{"formula": "Ag2MgCa3", "sg": "P4/mmm, No. 123", "xc": "AM05", "V/N [A^3/atom]": 26.0}